Calculated properties

[PBEsol] ordered Sr₀.₅Ca₀.₅AuPb in No. 164: formation energy = -0.61 eV/atom
[r2SCAN] Tl2SbBi in Ima2: formation energy = 0.13 eV/atom
[r2SCAN] Pu4LaCo3 in I4/mcm (remark: doubtful): formation energy = 0.01 eV/atom
[PBEsol] CuIn₂Ni in No. 187: formation energy = 0.13 eV/atom
[HSE06] S₅SeSn₂W in No. 156 (remark: doubtful: it includes the strain energy of another functional's geometry): formation energy = -0.32 eV/atom
[LDA] Pb₂S₄SnZn in No. 166: formation energy = -0.54 eV/atom
[r2SCAN] RuCo2Pt4Ni in P2/m (remark: doubtful: it includes the strain energy of another functional's geometry): formation energy = -0.08 eV/atom
[MACE-MPA-0 (machine-learned potential)] AsKTe₃ in No. 71 (remark: doubtful: it relaxed to a cell whose proportions differ from the given one's by over 8%): formation energy = -0.30 eV/atom
[PBEsol] Co₂IrNi₃Rh₂ in No. 69: formation energy = 0.05 eV/atom
[SevenNet-l3i5 (machine-learned potential)] TiGa7 in Fm-3m: formation energy = -0.13 eV/atom
[PET-MAD-S 1.6 (machine-learned potential)] CaIn₂Ir in No. 63: formation energy = -0.56 eV/atom
[HSE06] CdInSSb in No. 160 (remark: doubtful: it includes the strain energy of another functional's geometry): formation energy = -0.42 eV/atom
[r2SCAN] BaGa₃H₃Ra₂Si₃ in No. 146: formation energy = -0.46 eV/atom
[HSE06] Ga₆OS₂Se₆ in No. 44: formation energy = -0.82 eV/atom
[r2SCAN] Al₄InN₂Sb₃ in No. 160: formation energy = -0.09 eV/atom
[HSE06] Ca₂HfN₃PSn in No. 6 (remark: doubtful: it includes the strain energy of another functional's geometry): formation energy = -0.82 eV/atom